Ti4ZnCoN2 (Amm2, #38); DFT-PBEsol; lattice constant a 4.143 Å; lattice parameter b 2.923 Å; lattice constant c 15.50 Å; calculated density 6.085 g/cm3; average distance from each atom to its closest neighbor 2.148 Å; shortest Ti–neighbor distance in the first coordination shell 2.017 Å
Ag2ZnSiSe3S (Pmn2_1, #31); rev-vdW-DF2 (remark: doubtful: it includes the strain energy of another functional's geometry); mixing energy relative to Ag2ZnSiS4 and Ag2ZnSiSe4 in the Pmn21 structure -3.793 meV per atom
MgMo2O4 (Fd-3m, #227), P = 9 GPa; DFT-PBEsol; lowest zone-center optical phonon frequency (negative if imaginary) -495.3 1/cm
Zr2SnPtSe8 (P3m1, #156), biaxial ε_∥ = +2%, (0001) plane; r2SCAN+D3(BJ); lowest zone-center optical phonon frequency (negative if imaginary) 16.64 1/cm
MgAl2GeN4 (I-42m, #121); SevenNet-0 (machine-learned potential); isotropic shear modulus μ (Hill approximation) 88.29 GPa; Young's modulus E in the Hill approximation 225.8 GPa; elastic constant C11 243.4 GPa; elastic constant C12 133.9 GPa; elastic constant C13 138.6 GPa; elastic constant C33 224.9 GPa
La6SnPbO4 (Cmmm, #65); DFT-r2SCAN; calculated density 7.098 g/cm3; average distance from each atom to its closest neighbor 2.608 Å; lattice constant a 6.833 Å; lattice parameter b 12.26 Å; lattice constant c 6.834 Å; average distance from Sn to its 22 nearest neighbors 3.899 Å
CrAuTe4 (P2/m, #10); PET-OMat-S (machine-learned potential) (remark: not the ground state; without LO-TO splitting); top zone-centre optical mode 228 1/cm
Zn7S3Te4 (Imm2, #44); DFT-r2SCAN; electron effective mass m* 0.15 mₑ
MgCu2GeTe4 (I-42m, #121), biaxial ε_∥ = +1.5%, (001) plane; DFT-PBEsol; lowest zone-center optical phonon frequency (negative if imaginary) 42.99 1/cm
YInSe2 (R3m, #160); PET-OMAD-S (machine-learned potential); lowest zone-center optical phonon frequency (negative if imaginary) 48.23 1/cm
SO2 (Aea2, #41), P = 2 GPa; HSE06+D3; calculated direct band gap 4.991 eV
NaZnP (P-6m2, #187); MACE-MPA-0+D3(BJ) (machine-learned potential); lowest zone-center optical phonon frequency (negative if imaginary) 116.8 1/cm
ordered Hf0.5Ti1.5Zn (P-3m1, #164); DFT-r2SCAN (remark: doubtful); V/N 17.1 Å^3/atom
BeOsPb (I4mm, #107); MACE-MPA-0 (machine-learned potential); formation enthalpy 0.41 eV per atom
CaGeIn4S8 (R3m, #160); DFT-r2SCAN (remark: without LO-TO splitting); top zone-centre optical mode 355 1/cm
NiAgAl2 (R3m); DFT-HSE06; lowest zone-center optical phonon frequency (negative if imaginary) 71.69 1/cm